DFT results

We ran HSEsol on tetragonal ZnV2O4 (remark: not the ground state; doubtful: the cells may be in different spin or electronic states, so their differences needn't come from the stated change) and found that its density of states within about 0.4 eV of the Fermi level is 0.018 states/eV per atom. We ran r2SCAN meta-GGA on a neutral In vacancy in Sc2InN3 in P2/m (24-atom cell) and found that its mean outward shift of the defect site's first shell of neighbours is 0.089 Å and its largest shift of a host atom is 0.119 Å. We ran r2SCAN meta-GGA on monoclinic HfTiW2As4 in Cm and found that its mean distance from Ti to its 8 nearest neighbours is 2.737 Å and its mean distance from Hf to its 8 nearest neighbours is 2.771 Å. When the tetragonal Hf3TaMn4 (110) surface in P4/mmm (thickness t = 8.7 Å) is calculated with DFT (PBEsol), the work function is 4.50 eV. We ran HSE06 hybrid DFT on Pd(Ag) in monoclinic Ca2Ag2Al3 in C2/m (1 out of 12) and found that its density of states within about 0.4 eV of the Fermi level is 0.389 states/eV per atom. When the (11-20) surface of InSnI3 in R-3 (8.0 Å film) is calculated with DFT (PBEsol), the computed smallest direct gap is 1.618 eV. We ran HSE06 hybrid DFT on neutral V(Ca) in trigonal Ca2Zn6Si3 in P31m (supercell size: 33 atoms) and found that its density of states within about 0.4 eV of the Fermi level is 0.190 states/eV per atom. When Sc substituting for Ni in L12 PtNi3 in Pm-3m (1 in 24) is calculated with DFT (PBEsol), the substitution energy is -1.86 eV. We ran N12 on a neutral Bi interstitial in Sc2PBi in R3m (28-atom cell, from the pure elements) (remark: doubtful: it includes the strain energy of another functional's geometry) and found that its formation energy is -0.06 eV. When triclinic GaPb5STe5 in P1 (two widely spaced dopants) is calculated with r2SCAN meta-GGA (remark: doubtful: the reference from which the result counts may be unsound), the interaction energy of the pair (negative for attraction) is -0.583 eV. We ran r2SCAN meta-GGA on tetragonal Ru2Al3 in I4/mmm and found that its density of states within about 0.4 eV of the Fermi level is 0.285 states/eV per atom. We ran MACE-MPA-0 (machine-learned potential) on the cubic IrRhZnSn (110) surface in F-43m (thickness t = 8.8 Å) and found that its surface energy is 1.15 J/m². We ran SOGGA on rhombohedral CoNiCu2 in R3m (remark: doubtful: it includes the strain energy of another functional's geometry) and found that its formation energy is 0.05 eV per atom. We ran LDA+U on a two-dimensional (2D) nanosheet of trigonal FePb2C6N6 in P-3 (1 ML) (remark: doubtful) and found that its ionization potential is 5.46 eV. When triclinic trizinc diantimonide in P-1 is calculated with r2SCAN meta-GGA, the density of states within about 0.4 eV of the Fermi level is 0.038 states/eV per atom. When Te(Cu) (site 1 of 2) in luzonite (Cu3AsS4) (1 out of 12) is calculated with DFT (PBEsol), the substitution energy is 2.06 eV. When Zn(Ga) in tetragonal PdNiGa in P4/nmm (1 out of 8) is calculated with r2SCAN+SOC (remark: doubtful: it includes the strain energy of another functional's geometry), the substitution energy is 0.82 eV. When Zn substituting for Ga (site 3 of 3) in Ga3AlAs4 in P21 (1 in 12) is calculated with r2SCAN meta-GGA, the substitution energy is 0.50 eV. We ran PET-MAD-S 1.6 (machine-learned potential) on rhombohedral Ga2AlB5N8 in R3m and found that its bulk modulus is 282 GPa. We ran DFT-LDA on the tetragonal Ti3MoCu2 (110) surface in P4/mmm (thickness t = 6.7 Å) (remark: doubtful: it includes the strain energy of another functional's geometry) and found that its surface energy is 2.29 J/m². When a two-dimensional (2D) nanosheet of 1T-SnSSe (number of layers: 3) is calculated with rev-vdW-DF2 (remark: doubtful), the electron affinity is 5.98 eV. When rhombohedral CdSn3Se4 in R-3m is calculated with DFT (PBEsol), the lattice constant a is 4.171 Å, the lattice constant c is 40.37 Å, the density is 6.424 g/cm³, the mean distance to the nearest neighbour is 2.919 Å and the shortest distance between two atoms is 2.846 Å. When the rhombohedral ZnPbF6 (10-10) surface in R-3 (thickness t = 7.6 Å) is calculated with HSE06 hybrid DFT, the ionization potential is 9.94 eV. When the (010) surface of Ta2VO6 in C2/m (5.6 Å film) is calculated with TM, the ionization potential is 2.94 eV.